Calculated properties

Crystal & Space group & Theory & Result \\
\hline
SrCa$_{3}$Sn$_{12}$ & P4/mmm, #123 & DFT-r2SCAN & absorptive part of the interband relative permittivity at 3 eV 6.2; absorptive part of the interband relative permittivity at 5 eV 5.0 \\
KBaHg$_{4}$ & Imm2, #44 & DFT-r2SCAN & absorptive part of the interband relative permittivity at 0.5 eV 77; absorptive part of the interband relative permittivity at 0.75 eV 31; absorptive part of the interband relative permittivity at 1 eV 19; absorptive part of the interband relative permittivity at 1.25 eV 16; absorptive part of the interband relative permittivity at 1.5 eV 12; absorptive part of the interband relative permittivity at 2 eV 14 \\
Pd5Zn & R32 & DFT-r2SCAN & absorptive part of the interband relative permittivity at 0.5 eV 88; absorptive part of the interband relative permittivity at 0.75 eV 52; absorptive part of the interband relative permittivity at 1 eV 36; absorptive part of the interband relative permittivity at 1.25 eV 31; absorptive part of the interband relative permittivity at 1.5 eV 27; absorptive part of the interband relative permittivity at 2 eV 20 \\
SrAu$_{4}$Sb & F-43m, #216 & DFT-r2SCAN & absorptive part of the interband relative permittivity at 0.5 eV 0.44; absorptive part of the interband relative permittivity at 0.75 eV 25; absorptive part of the interband relative permittivity at 1 eV 21; absorptive part of the interband relative permittivity at 1.25 eV 25; absorptive part of the interband relative permittivity at 1.5 eV 35; absorptive part of the interband relative permittivity at 2 eV 22 \\
LaMg$_{2}$GaGe & I4mm, #107 & DFT-r2SCAN & absorptive part of the interband relative permittivity at 3 eV 14; absorptive part of the interband relative permittivity at 5 eV 8.2 \\
AgGa$_{2}$S$_{4}$ & P-42m, #111 & DFT-r2SCAN & absorptive part of the interband relative permittivity at 3 eV 0.27; absorptive part of the interband relative permittivity at 5 eV 4.6 \\
LaMg$_{3}$Pd$_{2}$ & P6/mmm, #191 & DFT-r2SCAN & absorptive part of the interband relative permittivity at 3 eV 8.4; absorptive part of the interband relative permittivity at 5 eV 4.6 \\
CaGa$_{2}$Sb$_{2}$ & R-3m, #166 & r2SCAN+rVV10 & absorptive part of the interband relative permittivity at 0.5 eV 0.01; absorptive part of the interband relative permittivity at 0.75 eV 0.34; absorptive part of the interband relative permittivity at 1 eV 1.8; absorptive part of the interband relative permittivity at 1.25 eV 2.7; absorptive part of the interband relative permittivity at 1.5 eV 4.2; absorptive part of the interband relative permittivity at 2 eV 10 \\
Ca$_{2}$YGa$_{8}$ & Immm, #71 & DFT-r2SCAN & absorptive part of the interband relative permittivity at 3 eV 17; absorptive part of the interband relative permittivity at 5 eV 7.5 \\
Y$_{2}$AlSi$_{3}$ & Fmmm, #69 & DFT-r2SCAN & absorptive part of the interband relative permittivity at 0.5 eV 53; absorptive part of the interband relative permittivity at 0.75 eV 45; absorptive part of the interband relative permittivity at 1 eV 37; absorptive part of the interband relative permittivity at 1.25 eV 32; absorptive part of the interband relative permittivity at 1.5 eV 31; absorptive part of the interband relative permittivity at 2 eV 23 \\
ThCuIn & F-43m, #216 & DFT-r2SCAN & absorptive part of the interband relative permittivity at 3 eV 14; absorptive part of the interband relative permittivity at 5 eV 8.4 \\
BaPt4Zn6 & P-6m2 & DFT-r2SCAN & absorptive part of the interband relative permittivity at 0.5 eV 120; absorptive part of the interband relative permittivity at 0.75 eV 74; absorptive part of the interband relative permittivity at 1 eV 52; absorptive part of the interband relative permittivity at 1.25 eV 39; absorptive part of the interband relative permittivity at 1.5 eV 30; absorptive part of the interband relative permittivity at 2 eV 18 \\
La3Cu2In & P4/mmm & DFT-r2SCAN & absorptive part of the interband relative permittivity at 0.5 eV 63; absorptive part of the interband relative permittivity at 0.75 eV 35; absorptive part of the interband relative permittivity at 1 eV 25; absorptive part of the interband relative permittivity at 1.25 eV 26; absorptive part of the interband relative permittivity at 1.5 eV 22; absorptive part of the interband relative permittivity at 2 eV 19 \\
Sc$_{6}$Sb$_{2}$Te$_{3}$Se & C2/m, #12 & DFT-r2SCAN & absorptive part of the interband relative permittivity at 0.5 eV 47; absorptive part of the interband relative permittivity at 0.75 eV 17; absorptive part of the interband relative permittivity at 1 eV 12; absorptive part of the interband relative permittivity at 1.25 eV 8.3; absorptive part of the interband relative permittivity at 1.5 eV 8.3; absorptive part of the interband relative permittivity at 2 eV 7.6 \\
Ca$_{2}$LaAu$_{6}$ & P6/mmm, #191 & DFT-r2SCAN & absorptive part of the interband relative permittivity at 0.5 eV 71; absorptive part of the interband relative permittivity at 0.75 eV 24; absorptive part of the interband relative permittivity at 1 eV 13; absorptive part of the interband relative permittivity at 1.25 eV 12; absorptive part of the interband relative permittivity at 1.5 eV 12; absorptive part of the interband relative permittivity at 2 eV 11 \\
SrAlF$_{6}$ & Fm-3m, #225 & DFT-r2SCAN & absorptive part of the interband relative permittivity at 0.5 eV 4.8; absorptive part of the interband relative permittivity at 0.75 eV 4.0; absorptive part of the interband relative permittivity at 1 eV 0.09; absorptive part of the interband relative permittivity at 1.25 eV 0.00; absorptive part of the interband relative permittivity at 1.5 eV 0.02; absorptive part of the interband relative permittivity at 2 eV 0.01 \\